DFT results

Compound	System	Method	Remark	Mean formation energy per adsorbate (0.7 per nm², against CH4(g), H2O(g) and H2(g)) [eV]	Mean formation energy per adsorbate (1.4 per nm², against CH4(g), H2O(g) and H2(g)) [eV]	Mean formation energy per adsorbate (2.0 per nm², against CH4(g), H2O(g) and H2(g)) [eV]	Mean formation energy per adsorbate (2.7 per nm², against CH4(g), H2O(g) and H2(g)) [eV]	Mean formation energy per adsorbate (3.4 per nm², against CH4(g), H2O(g) and H2(g)) [eV]	Mean formation energy per adsorbate (4.1 per nm², against CH4(g), H2O(g) and H2(g)) [eV]
an adlayer of acac on Al/Cu-terminated η2-CuAl(001) (axes b < c < a)	1.48 nm² cell, acac: acetylacetonate	r²SCAN+rVV10//rev-vdW-DF2	not checked against measurements	3.45	3.48	3.52	3.56	3.78	4.17